Calculated properties

- single W adatom on Si(111), with one CH3 on each top Si atom, no reaction with the surface: r²SCAN+rVV10 (remark: this method missed its lab check; rests on an intact structure that is metastable against reacting with the surface) energy gain on adsorption of an isolated atom, E(slab) + E(free atom) − E(adatom/slab) 0.27 eV
- single Ti adatom on Ru(0001), with a quarter layer of O in hcp hollows (2×2), adsorbate–surface reactions permitted: DFT (PBEsol) (remark: the same calculation in r2SCAN+rVV10 missed its lab check; it reacts with the surface, and a lower structure may well be missing) energy gain on adsorption of an isolated atom, E(slab) + E(free atom) − E(adatom/slab) 7.06 eV
- single Mo adatom on uncoated GaAs(110), adsorbate–surface reactions permitted: rev-vdW-DF2 (remark: the same calculation in r2SCAN+rVV10 missed its lab check; it reacts with the surface, and a lower structure may well be missing) energy gain on adsorption of an isolated atom, E(slab) + E(free atom) − E(adatom/slab) 3.42 eV
- single ruthenium atom on the TiN(111) surface capped by a full NH monolayer at the lattice sites of the next nitrogen layer, no reaction with the surface: RPBE (remark: the same calculation in r2SCAN+rVV10 missed its lab check; an idealized termination) energy gain on adsorption of an isolated atom, E(slab) + E(free atom) − E(adatom/slab) 2.47 eV
- a single Ti adatom on bare RuO2(110), including any reaction with the surface: RPBE (remark: the same calculation in r2SCAN+rVV10 missed its lab check; it reacts with the surface, and a lower structure may well be missing; the slab's magnetism may be an artefact) energy gain on adsorption of an isolated atom, E(slab) + E(free atom) − E(adatom/slab) 7.58 eV
- a single Ir adatom on Cu(111), unreacted with the surface: r²SCAN+rVV10 (remark: this method missed its lab check) energy gain on adsorption of an isolated atom, E(slab) + E(free atom) − E(adatom/slab) 4.19 eV
- a single Ag adatom on α-cristobalite SiO2(101) with 4.9 single silanols per nm², unreacted with the surface: rev-vdW-DF2 (remark: the same calculation in r2SCAN+rVV10 missed its lab check) energy gain on adsorption of an isolated atom, E(slab) + E(free atom) − E(adatom/slab) 0.22 eV
- single Cu atom adsorbed on Al(111), no reaction with the surface: r²SCAN+rVV10 (remark: this method missed its lab check) energy gain on adsorption of an isolated atom, E(slab) + E(free atom) − E(adatom/slab) 3.08 eV
- single Ti adatom on monolayer h-BN, no reaction with the surface: r²SCAN+rVV10 (remark: this method missed its lab check) energy gain on adsorption of an isolated atom, E(slab) + E(free atom) − E(adatom/slab) 0.83 eV
- single antimony adatom on the clean (001) face of tetragonal W2N isostructural with β-Mo2N, no reaction with the surface: DFT (PBEsol) (remark: the same calculation in r2SCAN+rVV10 missed its lab check; the surface is metastable, as it has a lower form) energy gain on adsorption of an isolated atom, E(slab) + E(free atom) − E(adatom/slab) 5.25 eV
- single Ag adatom on θ-TaN(0001), with a full layer of NH in the places of the next N, no reaction with the surface: DFT (PBEsol) (remark: the same calculation in r2SCAN+rVV10 missed its lab check; an idealized termination) energy gain on adsorption of an isolated atom, E(slab) + E(free atom) − E(adatom/slab) 0.51 eV
- a single Ru adatom on bare rutile TiO2(110), unreacted with the surface: HSE06+D3(BJ)//r²SCAN+rVV10 (remark: the same calculation in r2SCAN+rVV10 missed its lab check; depends on the slab's thickness) energy gain on adsorption of an isolated atom, E(slab) + E(free atom) − E(adatom/slab) 2.32 eV
- Ru_1 on monolayer MoS2, no reaction with the surface: r²SCAN+rVV10 (remark: this method missed its lab check) energy gain on adsorption of an isolated atom, E(slab) + E(free atom) − E(adatom/slab) 2.84 eV
- single Co adatom on uncoated InP(110), adsorbate–surface reactions permitted: r²SCAN+rVV10 (remark: this method missed its lab check; an atom lies within the surface; it reacts with the surface, and a lower structure may well be missing) energy gain on adsorption of an isolated atom, E(slab) + E(free atom) − E(adatom/slab) 2.96 eV
- single Pd adatom on uncoated GaN(10-10), no reaction with the surface: DFT (PBEsol) (remark: the same calculation in r2SCAN+rVV10 missed its lab check) energy gain on adsorption of an isolated atom, E(slab) + E(free atom) − E(adatom/slab) 2.88 eV
- single Sb atom adsorbed on W(110), no reaction with the surface: RPBE (remark: the same calculation in r2SCAN+rVV10 missed its lab check) energy gain on adsorption of an isolated atom, E(slab) + E(free atom) − E(adatom/slab) 4.17 eV
- single Ir adatom on bare bixbyite In2O3(111), adsorbate–surface reactions permitted: r²SCAN+rVV10 (remark: this method missed its lab check; it reacts with the surface, and a lower structure may well be missing) energy gain on adsorption of an isolated atom, E(slab) + E(free atom) − E(adatom/slab) 4.43 eV